First-principles data

1. K2OsBr6 [Fm-3m], S substituting for Br, 16.7% S: PBEsol (remark: doubtful: two programs disagree under PBEsol) imaginary refractive index (589 nm) 1.078
2. V4GaSi [P4/mmm]: r2SCAN (remark: doubtful: two programs disagree under PBEsol) imaginary refractive index (589 nm) 3.081
3. ZrW2MoSe7S [Pm]: r2SCAN+D3(BJ) (remark: doubtful) imaginary refractive index (589 nm) 0.694
4. In2Ag12AlGa [I4/mmm]: PBEsol (remark: doubtful: two programs disagree under PBEsol) imaginary refractive index (589 nm) 4.178, RI at 193 nm 0.984
5. ordered YCu$_4$Al$_{1.5}$Ga$_{0.5}$ [P$\bar{4}$m2]: r2SCAN (remark: doubtful) imaginary refractive index (589 nm) 3.001
6. W2Si [P-31m]: r2SCAN (remark: doubtful: two programs disagree under PBEsol) imaginary refractive index (589 nm) 2.335
7. ZrW$_2$MoSe$_5$S$_3$ [Pm]: rev-vdW-DF2 (remark: doubtful) imaginary refractive index (589 nm) 0.759
8. Ta3Ru [P4/mmm]: r2SCAN (remark: doubtful: two programs disagree under PBEsol) imaginary refractive index (589 nm) 3.290, imaginary refractive index (193 nm) 3.043
9. NaAg$_5$As$_2$S$_8$ [Pm]: HSE06 (remark: doubtful) imaginary refractive index (589 nm) 0.119
10. HfAl$_3$ [Fmmm]: r2SCAN (remark: doubtful: two programs disagree under PBEsol) imaginary refractive index (589 nm) 2.376
11. Mg$_2$ZrAgAuGa$_2$ [P2/m]: LAK (remark: doubtful) imaginary refractive index (589 nm) 2.308
12. Cs$_2$NiBrCl$_5$ [I4mm]: PBEsol (remark: doubtful: two programs disagree under PBEsol) imaginary refractive index (589 nm) 0.403
13. ordered VSe$_{0.25}$S$_{0.75}$ [Pm]: PBEsol (remark: doubtful: two programs disagree under PBEsol) imaginary refractive index (589 nm) 3.249
14. ordered Zn$_{0.125}$Cd$_{0.875}$Se$_{0.125}$Te$_{0.875}$ [Pmm2]: M08-SO (remark: doubtful) imaginary refractive index (589 nm) 0.000, imaginary refractive index (193 nm) 2.495
15. bcc Ag: MN12-L (remark: doubtful) imaginary refractive index (589 nm) 2.912